Computed values

When tin-site lead (Pb_Sn) in trigonal Ag3In4Sn in P3m1, #156 (1-in-4 replacement) is calculated with hybrid DFT (HSE06) (remark: doubtful: the cells may differ in a second way, such as a distortion that only some of them made, so their differences needn't come from the stated change), the density of states within about 0.4 eV of the Fermi level is 0.336 states/eV per atom.